DFT results

Q: What does r2SCAN give for CeNiSn [P63/mmc]?
A: The EFG V$_{zz}$ (Ni) is 6.53 ×10²¹ V/m², the nickel electric field gradient (EFG) asymmetry parameter is 0.02, the magnitude of e²qQ/h at the Ni site is 25.6 MHz, the highest ν$_{NQR}$(Ni) is 12.8 MHz, the EFG V$_{zz}$ (Sn) is 15.8 ×10²¹ V/m² and the tin electric field gradient (EFG) asymmetry parameter is 0.00.

Task: estimate the r2SCAN result for Pd8PtIn2 [C2/m].
Answer: spectral reflectance R(λ) at 450 nm 57 %, spectral reflectance R(λ) at 550 nm 61 %, spectral reflectance R(λ) at 633 nm 64 % and spectral reflectance R(λ) at 650 nm 65 %

Task: estimate the r2SCAN result for orthorhombic Ir2 Si2 Sm3 [Cmcm].
Answer: ε″ (interband, 3 eV) 13 and ε″ (interband, 5 eV) 8.5

Task: estimate the r2SCAN result for hexagonal Ga2 Mn1 Nb6 [P$\bar{6}$2m].
Answer: free-carrier plasma energy without interband screening 3.62 eV, smallest principal value of unscreened ħω_p 2.35 eV, lowest plasmon excitation energy 19.81 eV, solar absorptance α$_s$ (opaque) 40 %, VLT (10 nm film) 19 % and energy width ΔE of the hyperbolic window 0.00 eV

Task: estimate the r2SCAN result for cubic Eu1 O6 Ra2 Rh1 [Fm$\bar{3}$m].
Answer: density of states at the Fermi level with spin-orbit coupling 0.31 per eV per atom

Task: estimate the r2SCAN result for Na3Sr7Pt2 [Cmmm].
Answer: intraband plasma frequency 2.76 eV, root-mean-square Fermi velocity 5.17 ×10⁵ m/s, ρλ 34.3 ×10⁻¹⁶ Ω m², lowest plasma frequency ω$_p$ 2.33 eV, ω$_p$,max 3.07 eV and resistivity–mean free path product along the best axis 27.3 ×10⁻¹⁶ Ω m²

Task: estimate the r2SCAN+rVV10 result for tetragonal silver tetrachlorogallate (AgGaCl$_4$) [I$\bar{4}$].
Answer: EFG V$_{zz}$ (Ag) 0.86 ×10²¹ V/m², silver electric field gradient (EFG) asymmetry parameter 0.00, EFG V$_{zz}$ (Ga) 0.72 ×10²¹ V/m², gallium electric field gradient (EFG) asymmetry parameter 0.00, magnitude of e²qQ/h at the Ga site 3.00 MHz and highest ν$_{NQR}$(Ga) 1.50 MHz

Task: estimate the r2SCAN result for trigonal Au2 Ca1 Ga2 Mg1 [P$\bar{3}$m1].
Answer: average partial charge on calcium by Bader partitioning 1.45 e, average partial charge on magnesium by Bader partitioning 1.62 e, average partial charge on gold by Bader partitioning -1.54 e and average partial charge on gallium by Bader partitioning 0.01 e

Q: What does r2SCAN+rVV10 give for C8H2CrN2O5 [C2/c]?
A: The average partial charge on chromium by Bader partitioning is 1.28 e, the average partial charge on carbon by Bader partitioning is 0.93 e, the average partial charge on oxygen by Bader partitioning is -1.20 e, the average partial charge on nitrogen by Bader partitioning is -1.53 e and the average partial charge on hydrogen by Bader partitioning is 0.17 e.

Task: estimate the r2SCAN+rVV10 result for NbHPo2 [R3m].
Answer: EFG V$_{zz}$ (Nb) -2.50 ×10²¹ V/m², niobium electric field gradient (EFG) asymmetry parameter 0.00, magnitude of e²qQ/h at the Nb site 19.4 MHz, highest ν$_{NQR}$(Nb) 3.23 MHz, EFG V$_{zz}$ (H) -0.42 ×10²¹ V/m² and hydrogen electric field gradient (EFG) asymmetry parameter 0.00

Task: estimate the r2SCAN shifted to the HSE06 gap with spin–orbit coupling result for hexagonal ordered W$_{0.25}$Mo$_{0.75}$SeS [P$\bar{6}$m2].
Answer: static refractive index n(0) 3.55, ε$_{inf}$ 12.6, refractive index at 589 nm 4.42, optical anisotropy Δn in the long-wavelength limit 0.777, birefringence (λ = 589 nm) 1.488 and direct absorption onset at α = 1 μm⁻¹ 1.72 eV

Task: estimate the r2SCAN result for cubic La1 Mg1 Y1 Zn1 [F$\bar{4}$3m].
Answer: perceptual lightness L* 78, a* value 4, CIE 1976 b* coordinate -2 and chroma (C*$_{ab}$) 4